Formula  Space group  Method  Result
Mg2Zn2STe3  R3m  r2SCAN meta-GGA  volume 28.6 Å³ per atom
MgSc2Fe  P4/mmm, tetragonal  DFT (PBEsol)  bulk modulus 68 GPa